1. NpAgO4 (Cmmm), temperature: 1000: PET-OMat corrected by r²SCAN, by classical dynamics at 300 K coefficient of linear thermal expansion (CLTE) at 300 K from MD simulations using a DFT-corrected machine-learning potential 13.5 ppm/K
2. Sc2NbAlC2 (P63/mmc), temperature: 1600: PET-MAD corrected by r²SCAN, by classical dynamics at 300 K coefficient of linear thermal expansion (CLTE) at 300 K from MD simulations using a DFT-corrected machine-learning potential 9.2 ppm/K
3. ditantalum boride (I4/m), temperature: 1500: PET-MAD corrected by r²SCAN, by classical dynamics at 300 K coefficient of linear thermal expansion (CLTE) at 300 K from MD simulations using a DFT-corrected machine-learning potential 5.8 ppm/K
4. MgF2 (P2/m), temperature: 800: PET-MAD corrected by r²SCAN+rVV10, by classical dynamics at 300 K coefficient of linear thermal expansion (CLTE) at 300 K from MD simulations using a DFT-corrected machine-learning potential 11.6 ppm/K